compound	space group	case	theory	remark	ionization potential [eV]
SrScAgSSe2	Cmcm	(110) surface, 11.5 Å film	r2SCAN+D3(BJ)-ATM	-	5.06
orthorhombic Rb2TeSe2(110) slab	#36	6.3 Å thin film	LDA	-	3.56
monoclinic CaPb2O2Cl2	#12	2D sheet, 2 monolayers	vdW-DF3-opt2	-	6.21
orthorhombic ThCrS3(001) slab	#62	5.8 Å thin film	r2SCAN	not the ground state	5.04